Calculated properties

Q: What does DFT-PBE give for KI (Pm-3m)?
A: The static dielectric constant is 11.
In experiments on KI (Fm-3m), the static permittivity is 4.9 (at 2 MHz).

Task: estimate the DFT-PBEsol result for SnGe2 (C2/m) (+2% biaxial strain in the (001) plane).
Answer: volume 27 Å³/atom

Q: What does AM05 give for NaSnP (P63mc) ((10-10) biaxial strain, ε = +1%)?
A: The hole mass (harmonic mean over directions) is 0.474 m_e, the energy relative to the unstrained cell is 0.801 meV/atom and the mean in-plane stress, positive in tension is 0.661 GPa.

Q: What does r2SCAN0 give for wolframite-type ScTaO4?
A: The calculated smallest direct gap is 6.828 eV.

Task: estimate the MACE-MPA-0+D3(BJ) (machine-learned potential) result for BiSb3Se2Te3S (Cm) (+1.2% shear deformation between [010] and [100]).
Answer: energy relative to the unstrained cell 0.273 meV/atom and shear stress 0.248 GPa

Q: What does DFT-PBEsol give for Ba2TiRuO6 (Fm-3m)?
A: The volume is 12 Å³/atom.

Task: estimate the DFT-PBE result for NbTi2C2Si (P-6m2).
Answer: volume 12 Å³/atom

Q: What does DFT-PBEsol give for GaSc5N6 (P-6m2)?
A: The calculated band gap is 0.9 eV.